First-principles data

With PBE+U, we obtain for Gd2Co17C3 (R-3m) a magnetic moment per atom of 0.3 μB/atom.
With PBE+D3(BJ), we obtain for Al7P3As4 (C2) a calculated band gap of 1.5 eV.